First-principles data

LDA gives AuInTe₂ (P-6m2, No. 187) (at 2 GPa) a density of states within about 0.4 eV of the Fermi energy of 0.455 states/eV per atom.
optB86b-vdW gives HfV₄S₅Se₅ (P3m1, No. 156) (at 4 GPa) (remark: doubtful) a density of states within about 0.4 eV of the Fermi energy of 0.618 states/eV per atom, a spin polarization near the Fermi level of 5.37 % and a highest spin magnetic moment among all atomic sites of 0.633 μ_B.
PBEsol gives Mg₁₄CuMnO₁₆ (P4/mmm, No. 123) (biaxial ε∥ = -1.6%, (001) plane) a density of states within about 0.4 eV of the Fermi energy of 0.111 states/eV per atom, a spin polarization near the Fermi level of 26.60 % and a highest spin magnetic moment among all atomic sites of 3.998 μ_B.
PBE+D3(BJ) predicts that NbW₂MoSe₈ (Pmm2, No. 25) (uniaxial strain ∥ [001]: +3%, transverse dimensions constant) (remark: doubtful) has a density of states within about 0.4 eV of the Fermi energy of 0.263 states/eV per atom.